Calculated properties

## Bi2Hf6V (space group P31m), tin dopant on a bismuth site, 1/6 substitution
DFT (PBEsol) results
energy of substitution: -0.50 eV

## Ba2LaPd4Sn3 (space group C222), calcium dopant on a barium site, 1/6 substitution
DFT (PBEsol) results
energy of substitution: 0.20 eV